## N_O near the interface of an a-SiO2 layer on a-InGaZnO4 (model #2), 1.5 Å into the a-InGaZnO4 from interface 1
hybrid DFT (HSE06) results
remark: one site in one model; a metastable level; an unsure charge correction; this method missed its lab check
Et − Ev (+3/+2), a-InGaZnO4: 1.16 eV